HISS predicts that the oxygen vacancy near the interface between nitrided SiO2 and the polar faces of 4H-SiC (d = 4.3 Å into a-SiO2 from interface #2, 4H-SiC(000-1) (C face)/SiO2 (nitrided), site CN = 2 (to Si)) (remark: one site in one model; not converged with the cell's size; the same calculation in HSE06 missed its lab check) has a thermodynamic transition level ε(+2/0) relative to the 4H-SiC valence band maximum of 0.45 eV.